tantalum rhenium molybdenum phosphide (TaReMoP3) [Amm2, orthorhombic] | PET-OMat-S (machine-learned potential) | Hill-averaged shear modulus GH 119.7 GPa | E_Hill 301.6 GPa | isotropic Poisson ratio (VRH) 0.260 | aggregate compressional wave velocity VP 5.968 km/s | aggregate shear-wave velocity VS 3.398 km/s | θD^el 457.5 K
In2BPAs2 [I-4m2, tetragonal] | PET-OMat-S+D3(BJ) (machine-learned potential) | Hill-averaged shear modulus GH 32.90 GPa | E_Hill 85.75 GPa | elastic modulus C11 117.6 GPa | elastic modulus C12 37.17 GPa | elastic modulus C13 56.06 GPa | elastic modulus C33 123.2 GPa